Computed values

Calculations on CuAgZnSnS4 [I-4] with r²SCAN yield a Debye temperature (elastic) of 271.6 K. Calculations on W substituting for Sr in tetragonal SrTiO3 [I4/mcm] (1 in 8) with GGA-PBEsol yield a total spin moment ms of the cell of 3.96 μB. With GGA-PBEsol, we obtain for a (11-20)-oriented surface of rhombohedral NiTe [No. 160] (10.3 Å film) an E_surf of 0.66 J/m². Calculations on triclinic Sn4Sb2Te5Se3 [No. 1] with SevenNet-0 (machine-learned potential) (remark: doubtful: it relaxed to a cell whose proportions differ from the given one's by over 8%) yield an E_form of -0.25 eV atom⁻¹. With GGA-PBEsol, we obtain for fergusonite YNbO4 a bulk elastic modulus of 155 GPa. With r²SCAN, we obtain for silver replacing platinum (Ag_Pt) in rhombohedral Sc4Pt2PdCu [No. 166] (1 in 8) an average DOS within approximately ±0.4 eV of the Fermi level of 0.610 states/eV per atom. Calculations on triclinic Mo5WFe2S8 [No. 1] with HSE (remark: doubtful: it includes the strain energy of another functional's geometry) yield a formation energy referenced to the P-1 phases of Mo3FeS4 and W3FeS4 of -5.483 meV/atom. With GGA-PBEsol, we obtain for rhombohedral HfNb4MoN6 [No. 146] an E_form of -1.27 eV atom⁻¹. Calculations on Sc2Pt10SiGe [I4/mmm] with GGA-PBEsol yield an average DOS within approximately ±0.4 eV of the Fermi level of 0.382 states/eV per atom, a G_Hill of 94.09 GPa, a Young's modulus E in the Hill approximation of 247.6 GPa, a frequency of the highest optical mode at Γ in the computed cell of 358.2 cm-1, a formation energy referenced to the P4/mmm phases of ScPt5Si and ScPt5Ge of 3.730 meV/atom and a Hill-averaged Poisson ratio of 0.316. With HISS, we obtain for a (1 1 0)-oriented surface of cubic NH4At [No. 215] (9.2 Å film) a conduction band minimum below the vacuum level of 2.12 eV. Calculations on a (1 1 0)-oriented surface of monoclinic Ge2SbTe4 [No. 12] (3.9 Å film) with HSEsol yield an average DOS within approximately ±0.2 eV of the Fermi level of 0.381 states/eV per atom. Calculations on tetragonal Mg3BN3 [No. 123] with HSE yield a computed widest DOS gap near the Fermi level EF of 1.351 eV and a computed energy of the lowest unoccupied state relative to the highest occupied state of 1.351 eV. With HSE, we obtain for monoclinic SrLu2F8 [No. 12] a computed VBM–CBM gap of 9.26 eV. Calculations on copper replacing iron (Cu_Fe) in monoclinic FeB2O4 [No. 15] (1 in 4) with r2SCAN0 (remark: not the ground state) yield a computed energy of the lowest unoccupied state relative to the highest occupied state of 1.748 eV, a total spin moment ms of the cell of 13 μB and a largest on-site spin moment of 3.653 μB. Calculations on neutral rhodium on the nickel site (Rh_Ni) in rhombohedral Mg4Rh3Ni [No. 166] (32-atom cell) with HISS yield an average DOS within approximately ±0.4 eV of the Fermi level of 0.341 states/eV per atom. Calculations on tetragonal FeCoNi [No. 123] with MEAM (force field) yield a lowest zone-centre optic mode frequency (negative when imaginary) of 81.25 cm-1. Calculations on orthorhombic Cu2ZnGeSe4 [No. 42] with HSE yield an optical absorption threshold at 10 per micron of 1.753 eV, a reflectance at 589 nm of 31.12 %, an index of refraction at 589 nm of 3.256, an imaginary refractive index (589 nm) of 0.892, an index of refraction at 193 nm of 2.437 and an imaginary refractive index (193 nm) of 1.648. With r2SCAN+D4, we obtain for a neutral Te vacancy (site 1 of 6) in Hg7SeTe6 [Cm] (42-atom cell, from the pure elements) (remark: doubtful: it includes the strain energy of another functional's geometry) a formation energy E_f of 1.77 eV. With GGA-PBEsol, we obtain for a (1 1 0)-oriented surface of MnP-type PtGe (7.8 Å film) an average DOS within approximately ±0.2 eV of the Fermi level of 0.419 states/eV per atom. Calculations on a sheet of trigonal Mg2VI6 [No. 162] (2 layers) with r2SCAN+D3(BJ) (remark: doubtful) yield an effective mass of electrons of 3.53 m0. Calculations on Al substituting for Ge (site 2 of 2) in Co2Ge3O8 [C2/m] (1 in 6) with r²SCAN yield a total spin moment ms of the cell of 13 μB. Calculations on cadmium replacing silver (Cd_Ag) (next to 6 Ag and 6 Pd) in tetragonal Pd4Ag5 [No. 139] (1 in 15) with N12 (remark: doubtful) yield an average DOS within approximately ±0.4 eV of the Fermi level of 0.456 states/eV per atom. With PET-MAD-S 1.6 (machine-learned potential), we obtain for monoclinic Sn5CdTe6 [No. 12] a bulk elastic modulus of 39 GPa. With vdW-DF3-opt1, we obtain for a (11-20)-oriented surface of trigonal BaGeOsO6 [No. 149] (10.3 Å film) (remark: doubtful: it includes the strain energy of another functional's geometry) an E_surf of 0.65 J/m².